DFT results

[PBEsol] orthorhombic LuMgInGa (Pmmm, #47): calculated density = 7.73 g cm⁻³, density of states at the Fermi level = 0.29 per eV per atom
[r²SCAN+rVV10] monoclinic Si2SBr2 (C2/m, #12): calculated density = 2.90 g cm⁻³, energy above the convex hull of competing phases = 75 meV per atom, cohesion energy = 3.73 eV atom⁻¹
[r2SCAN] monoclinic Ba2SiTe4 (P21/m, #11): calculated density = 5.09 g cm⁻³, energy above the convex hull of competing phases = 35 meV per atom, cohesion energy = 3.80 eV atom⁻¹; vs experiment: density 5.22 g/cm³ (monoclinic)
[r²SCAN+rVV10] γ-InSe (R3m, #160): calculated density = 5.47 g cm⁻³, energy above the convex hull of competing phases = -42 meV per atom, cohesion energy = 3.33 eV atom⁻¹; vs experiment: density 5.59 g/cm³ (rhombohedral)
[vdW-DF3-opt2] trigonal Ta2B3Se (P-3m1, #164): calculated density = 10.92 g cm⁻³, energy above the convex hull of competing phases = 37 meV per atom, density of states at the Fermi level = 0.32 per eV per atom
[r2SCAN] orthorhombic Nb2Sn (Cmcm, #63): calculated density = 8.83 g cm⁻³, energy above the convex hull of competing phases = 33 meV per atom, cohesion energy = 5.52 eV atom⁻¹, density of states at the Fermi level = 0.58 per eV per atom
[r2SCAN] tetragonal TcIrPtBe (P4mm, #99): calculated density = 16.16 g cm⁻³, energy above the convex hull of competing phases = 100 meV per atom, cohesion energy = 6.17 eV atom⁻¹, density of states at the Fermi level = 0.38 per eV per atom
[r2SCAN] tetragonal Zr4Ni4Pb3Bi (I-42m, #121): calculated density = 9.95 g cm⁻³, energy above the convex hull of competing phases = 4 meV per atom, cohesion energy = 4.83 eV atom⁻¹, density of states at the Fermi level = 0.28 per eV per atom